Simulation summary

rutile GeO2, (001) surface plane, 5.8 Å slab by DFT-PBE => ionisation energy 8.05 eV